crystal; space group; system; theory; remark; result; measured
ilmenite-type MgSnO3; R-3; (11-20) surface, 10.5 Å film; HSE06@PBE; -; CBM depth below vacuum 5.01 eV; -
monoclinic Sc₆InN₇; C2/m; neutral point defect V(Sc) (site 1 of 3), 28-atom supercell; PBEsol; -; "average outward breathing displacement of the defect's nearest neighbours 0.147 angstrom; largest displacement of a host atom 0.155 angstrom"; -
alpha-PtO₂; P3̄m1; -; SevenNet-l3i5+D3(BJ) (machine-learned potential); -; cell volume per atom 11.9 A^3/atom; -
CaO; -; (110) surface plane, 3.4 Å thick; r2SCAN; -; ionisation energy 3.98 eV; -
rhombohedral MnZnSe₂; R3m; neutral point defect V(Se) (next to 3 Mn and 1 Zn), 28-atom supercell; PBE; not the ground state; "net spin magnetic moment per cell 35 Bohr magnetons; largest single-site spin moment (m_max) 4.729 Bohr magnetons"; -
rhombohedral AlIn₂GaO₆; R3; -; MACE-MPA-0+D3(BJ) (machine-learned potential); -; E_form -2.20 eV per atom; -
tetragonal CdIn₂S₄; I4₁/amd; point defect Se(S), on 1 of 16 sublattice sites; PBE; -; "cell parameter a 7.820 angstrom; unit-cell parameter c 11.04 angstrom; average distance from the impurity site to the 4 nearest atoms 2.722 angstrom; change in average atomic volume 0.950 %"; -
monoclinic YTaO₄; P2₁; -; PBE; -; calculated energy gap 3.15 eV; YTaO4 (phase not stated): optical gap = 5.1 eV (undoped, absorption and luminescence spectra)